Computed values

Ga3PdSc4 (Pmm2), neutral Sc(Ga) (site 2 of 3), 32-atom host supercell
functional: r2SCAN meta-GGA
mean outward shift of the defect site's first shell of neighbours: 0.140 Å
largest shift of a host atom: 0.338 Å

Cd3SnSSe3 (Fmm2)
functional: r2SCAN meta-GGA
lattice constant a: 8.119 Å
lattice constant b: 8.128 Å
lattice constant c: 11.31 Å
density: 6.449 g/cm³
mean distance to the nearest neighbour: 2.784 Å
mean distance from S to its 6 nearest neighbours: 2.830 Å

Co2IrMo (P4/mmm), neutral Ir(Mo), 32-atom host supercell
functional: r2SCAN meta-GGA
mean outward shift of the defect site's first shell of neighbours: 0.002 Å
largest shift of a host atom: 0.011 Å

MgCdZn2Si2O8 (Pm)
functional: HSE06 hybrid DFT
remark: doubtful: it includes the strain energy of another functional's geometry
energy of mixing from CdZnSiO4 and MgZnSiO4 in the P2/m structure: 8.727 meV/atom

Hf2ZrSn2Se10 (P-1), neutral Se vacancy (next to 1 Sn and 2 Zr), 30-atom cell
functional: DFT-LDA
density of states within about 0.4 eV of the Fermi level: 0.218 states/eV per atom

aluminate sodalite Al6Sr4O12S
functional: r²SCAN+D3(BJ)
computed widest gap near the Fermi level: 3.817 eV
computed gap between filled and empty levels: 3.817 eV

Nb2AlTiC4 (C2/m), (010) surface plane, 7.7 Å thick layer
functional: HSE12s
computed band gap: 0.00 eV

Ga4IrCa (Pmma), (001) surface plane, 6.9 Å thick layer
functional: r²SCAN+SOC
work function: 3.44 eV

SnGe3Se8 (C2), neutral Ge vacancy (site 2 of 2), 36-atom cell, from the pure elements
functional: DFT-LDA
remark: doubtful: it includes the strain energy of another functional's geometry
formation energy: 2.17 eV

Cu2Mg2Ca (I4/mmm), neutral Ca(Mg), pure-element reservoirs, 25-atom supercell
functional: r2SCAN meta-GGA
formation energy: 0.44 eV

SnZnCoRh (F-43m), (110) surface plane, 6.4 Å thick layer
functional: GGA-PBEsol
surface energy: 1.46 J/m²

SnRuMnTi (F-43m)
functional: GGA-PBEsol
volume: 14.5 Å³ per atom

In3Pt2Y2 (C2/m), (100) surface plane, 9.5 Å thick layer
functional: HISS+SOC
computed band gap: 0.00 eV

orthorhombic AgCNS (Pnnm), vanadium on the silver site, 1 of 8 replaced
functional: optB86b-vdW
net spin moment of the cell: 4.002 μB
largest spin moment on one atom: 2.630 μB

ZnRh5 (P4/mmm), (101) surface plane, 7.8 Å thick layer
functional: HSE06 hybrid DFT
remark: doubtful: it includes the strain energy of another functional's geometry
surface energy: 2.24 J/m²

arsenopyrite-type FeAsTe, (010) surface plane, 12.1 Å thick layer
functional: DFT-LDA
remark: doubtful: it includes the strain energy of another functional's geometry
surface energy: 1.49 J/m²